PBEsol gives Co₄Ni₃ (Cm, no. 8) a net magnetic moment μ of 1.20 μB per atom.

WC gives CrCo₃ (I4/mmm, no. 139) (remark: doubtful: the run may have ended in a false, metastable or unconverged electronic or spin state) a net magnetic moment μ of 0.00 μB per atom.

LDA gives a sheet of FeCl₂ (using the CuCl₂ cell parameters) a net magnetic moment μ of 1.33 μB per atom.

rVV10 gives MoBr₄ (C2/m, no. 12) (-0.8% axial strain in the [001] direction) a net magnetic moment μ of 0.20 μB per atom.

PBEsol gives MnOsSi₂ (P2₁, no. 4) (external pressure of 3 GPa) a net magnetic moment μ of 0.20 μB per atom.

PBEsol predicts that FeCoMn₄ (P2₁/m, no. 11) (using the FeCoNi₄ cell parameters) (remark: doubtful) has a net magnetic moment μ of 0.06 μB per atom.

HSE06 gives Cu2VGaO4 (P-6m2) a net magnetic moment μ of 0.25 μB per atom.

r2SCAN+rVV10 predicts that MoCo₆Ti₅ (Cmmm, no. 65) has a net magnetic moment μ of 0.61 μB per atom.

PBEsol gives NiCu3O6 (Cmmm) a net magnetic moment μ of 0.13 μB per atom.

BEEF-vdW gives Nb₂Mn₄GeSi (P4/mmm, no. 123) a net magnetic moment μ of 0.18 μB per atom.

r2SCAN predicts that VTaCoSi₂ (I4̄m2, no. 119) (using the ZrTaCoSi₂ cell parameters) has a net magnetic moment μ of 0.85 μB per atom.

HSE06 predicts that ScCo₂TaO₆ (R3, no. 146) (remark: doubtful: the cells may be in different spin or electronic states, so their differences needn't come from the stated change) has a net magnetic moment μ of 0.20 μB per atom.